DFT results

As measured, Bi2O3 (α (bismite), P21/c) has a refractive index of 2.42 (at 589 nm). Calculations on Bi2O3 in Fdd2, #43 with DFT (LDA) yield an average electronic part of the relative permittivity of 5.120 and an isotropically averaged refractive index n(λ → ∞) of 2.263.